DFT results

crystal  symmetry  case  theory  result
Mn₂PS₆  P3̄1m  -  r2SCAN+rVV10  E_exf per unit area 19.6 meV Å⁻²; exfoliation energy 62 meV atom⁻¹; exfoliation energy E_exf referenced to a more stable stacking sequence 19.9 meV Å⁻²; IE (monolayer) 5.48 eV
Sc₃CoC₄(100) surface  Immm  Sc₃CoC₄-terminated, with Sc₃CoC₄ beneath  r2SCAN meta-GGA  specific surface energy 2.3 J m⁻²